Simulation summary

Al6C3SeS2(10-10) surface (space group P31m, no. 157), film thickness 5.2 Å
functional: PBE
remark: doubtful: it includes the strain energy of another functional's geometry
surface energy σ: 1.3 J m⁻²

ScCd3(0001) surface (space group P63/mmc, no. 194), film thickness 4.9 Å
functional: PBE
surface energy σ: 0.7 J m⁻²

SrCaZn4P4 (space group C2/m), (010) surface, 8.0 Å film
functional: PBEsol
surface energy σ: 0.8 J m⁻²

SnGeSTe(010) surface (space group Cm, no. 8), film thickness 8.4 Å
functional: PBEsol
remark: doubtful: it includes the strain energy of another functional's geometry
surface energy σ: 0.3 J m⁻²